1. monoclinic F$_5$FeK$_2$ in C2/m: r2SCAN+U highest phonon frequency 567 cm-1, highest longitudinal phonon frequency at gamma 567 cm-1, mean phonon frequency 232 cm-1, Debye temperature of the mean phonon frequency 445 K, widest phonon gap 65 cm-1, zero point energy 43.1 meV/atom
2. rhombohedral B$_6$Ba$_7$O$_{18}$Pd in R-3: DFT (r2SCAN) highest phonon frequency 1340 cm-1, highest longitudinal phonon frequency at gamma 1334 cm-1, mean phonon frequency 447 cm-1, Debye temperature of the mean phonon frequency 857 K, widest phonon gap 208 cm-1, zero point energy 83.1 meV/atom
3. monoclinic Bi$_2$O$_2$Se$_3$Sr$_2$ in C2/m: DFT (r2SCAN) highest phonon frequency 572 cm-1, highest longitudinal phonon frequency at gamma 572 cm-1, mean phonon frequency 166 cm-1, Debye temperature of the mean phonon frequency 319 K, widest phonon gap 150 cm-1, zero point energy 30.9 meV/atom
4. trigonal CdO$_6$Sb$_2$ in P-31m: DFT (r2SCAN) highest phonon frequency 698 cm-1, highest longitudinal phonon frequency at gamma 698 cm-1, mean phonon frequency 381 cm-1, Debye temperature of the mean phonon frequency 730 K, widest phonon gap 95 cm-1, zero point energy 70.8 meV/atom
5. C10H12O14Y2 in P-1: r2SCAN+rVV10 highest phonon frequency 3505 cm-1, highest longitudinal phonon frequency at gamma 3505 cm-1, mean phonon frequency 959 cm-1, Debye temperature of the mean phonon frequency 1840 K, widest phonon gap 1319 cm-1, zero point energy 178.4 meV/atom
6. monoclinic BaCO$_3$ in P2$_1$/m: DFT (r2SCAN) highest phonon frequency 1522 cm-1, highest longitudinal phonon frequency at gamma 1522 cm-1, mean phonon frequency 502 cm-1, Debye temperature of the mean phonon frequency 962 K, widest phonon gap 403 cm-1, zero point energy 93.3 meV/atom
7. Zn2SeS in R3m: DFT (r2SCAN) highest phonon frequency 333 cm-1, highest longitudinal phonon frequency at gamma 333 cm-1, mean phonon frequency 182 cm-1, Debye temperature of the mean phonon frequency 350 K, widest phonon gap 17 cm-1, zero point energy 33.9 meV/atom
8. Cs2NaMoBr6 in Fm-3m: r2SCAN+U+rVV10 highest phonon frequency 245 cm-1, highest longitudinal phonon frequency at gamma 245 cm-1, mean phonon frequency 100 cm-1, Debye temperature of the mean phonon frequency 191 K, widest phonon gap 22 cm-1, zero point energy 18.5 meV/atom
9. Mg3MnS4 in P2/c: DFT (r2SCAN) highest phonon frequency 391 cm-1, highest longitudinal phonon frequency at gamma 380 cm-1, mean phonon frequency 213 cm-1, Debye temperature of the mean phonon frequency 409 K, widest phonon gap 0 cm-1, zero point energy 39.7 meV/atom
10. monoclinic AlH$_2$Na$_3$O$_9$P$_2$ in C2/m: DFT (r2SCAN) highest phonon frequency 3777 cm-1, highest longitudinal phonon frequency at gamma 3777 cm-1, mean phonon frequency 600 cm-1, Debye temperature of the mean phonon frequency 1151 K, widest phonon gap 1646 cm-1, zero point energy 111.6 meV/atom
11. tetragonal Cu$_2$S in P4$_3$2$_1$2: DFT (r2SCAN) highest phonon frequency 326 cm-1, highest longitudinal phonon frequency at gamma 326 cm-1, mean phonon frequency 169 cm-1, Debye temperature of the mean phonon frequency 324 K, widest phonon gap 25 cm-1, zero point energy 31.4 meV/atom; vs measured: Cu2S (α, orthorhombic): Debye temperature 300 K
12. cubic MnNi$_3$S$_4$ in P-43m: DFT (r2SCAN) highest phonon frequency 417 cm-1, mean phonon frequency 244 cm-1, Debye temperature of the mean phonon frequency 468 K, widest phonon gap 69 cm-1, zero point energy 45.4 meV/atom, isochoric specific heat at 298 K 0.487 J/(g K)